## AgMgC2O6 in P-1, #2
DFT-r2SCAN results
pressure coefficient of the band gap dE_g/dP: 11.6 meV/GPa
calculated change in band gap per unit volumetric strain: -0.99 eV
calculated hydrostatic deformation potential of the lowest direct gap (dE/d ln V): -0.11 eV
volume scaling exponent of the magnetic moment: 0.11
modulus of hydrostatic compression: 85.0 GPa

## WSnCu6S8 in F-43m, #216
DFT-r2SCAN results
pressure coefficient of the band gap dE_g/dP: 34.0 meV/GPa
calculated change in band gap per unit volumetric strain: -2.17 eV
modulus of hydrostatic compression: 63.6 GPa

## MgAg2GeS4 in I-4, #82
DFT-r2SCAN results
pressure coefficient of the band gap dE_g/dP: 39.7 meV/GPa
calculated change in band gap per unit volumetric strain: -2.41 eV
calculated hydrostatic deformation potential of the lowest direct gap (dE/d ln V): -2.41 eV
modulus of hydrostatic compression: 60.7 GPa

## orthopyroxene ZnSiO3
DFT-r2SCAN results
pressure coefficient of the band gap dE_g/dP: 20.6 meV/GPa
calculated change in band gap per unit volumetric strain: -1.30 eV
calculated hydrostatic deformation potential of the lowest direct gap (dE/d ln V): -1.31 eV
modulus of hydrostatic compression: 62.9 GPa
measured: ZnSiO3 (clinopyroxene P21/c): bulk modulus = 68 GPa (high-pressure phase)